First-principles data

monoclinic CaCu3Si2Ge2O12 [C2/m] by HSE06 hybrid DFT -> bulk modulus B_0 257 GPa
Ti5Ni7 [P-3m1] by DFT (PBEsol) -> bulk modulus B_0 189 GPa
tetragonal Au5Ag4Ge [P4/mmm] by DFT (PBEsol) -> bulk modulus B_0 138 GPa
rhombohedral CoNi2Cu [R-3m] by DFT (PBEsol) -> bulk modulus B_0 215 GPa
rhombohedral PtPdNi2 [R-3m] by SevenNet-0 (machine-learned potential) -> bulk modulus B_0 206 GPa
rhombohedral Hf3TaSb4 [R3] by PET-OMat-S (machine-learned potential) -> bulk modulus B_0 114 GPa
tetragonal V2Ir3Al [P4/mmm] by SevenNet-0 (machine-learned potential) -> bulk modulus B_0 236 GPa
Pb2TiSnO6 [P4/mmm] by DFT (PBEsol) -> bulk modulus B_0 177 GPa